Task: estimate the transition-state theory on rev-vdW-DF2//r²SCAN+rVV10 result for Si3H8 adsorbed on methylated amorphous SiO2 with 2.8 Si-CH3/nm² and 1.4 OH/nm² (model of SiOCH) (in-plane cell area 1.45 nm²) (remark: not checked against measurements; one patch of a glass that a learned potential made; the slab may have a lower form).
Answer: log10 of the rate constant of molecular desorption in s⁻¹ (150 °C) 12.2